First-principles data

Calculations on Ni2VLiSb2 [R3m] with PBEsol yield a V/N of 16.1 Å³/atom.